First-principles data

Compound	Symmetry	Theory	Distance to the convex hull [meV per atom]	E_coh [eV per atom]	Calculated density [g/cm³]
Na9O2Br3	P-3m1	DFT (r2SCAN)	76	2.68	2.60